Computed values

According to r2SCAN on HSE06 geometries, Sr at the Hf position complexed with Nb at the Hf position in monoclinic hafnium dioxide in P21/c (charge 0, spin 1/2, about C1 symmetry, nucleus: Sr with 7 O at 2.33 to 2.47 Å, part of the defect, 2.37 Å from the atom with the most spin) (remark: this charge is never the stable one; the isotropic part lacks core polarization) has an isotropic HFC of ⁸⁷Sr of -21.6 MHz and a ⁸⁷Sr anisotropic hyperfine coupling b (A∥ = a + 2b) of -5.68 MHz.